DFT results

We ran PBEsol on Al4Fe5Ge (space group P4/mmm) and found that its electronic density of states near the Fermi level (within about 0.2 eV) is 0.989 states/eV per atom, its spin polarisation near the Fermi level is -57.92 %, its G_Hill is 112.8 GPa, its Hill-averaged Young's modulus is 283.9 GPa, its second-order elastic constant C11 is 302.9 GPa and its second-order elastic constant C12 is 146.8 GPa. When Ir3Te4 (space group R-3m) is calculated with PBEsol, the electronic density of states near the Fermi level (within about 0.2 eV) is 0.841 states/eV per atom. We ran LDA on Ga5CoZr (space group P4/mmm) and found that its electronic density of states near the Fermi level (within about 0.2 eV) is 0.389 states/eV per atom. We ran HISS+SOC on NbTi (space group Pmmn) and found that its electronic density of states near the Fermi level (within about 0.2 eV) is 1.108 states/eV per atom.